BaAu2P4 (Fddd), (001)-oriented surface, terminated by a half layer of Ba, with 2 P beneath, from the bulk band edges; hybrid DFT (HSE06); ionization energy: 2.55 eV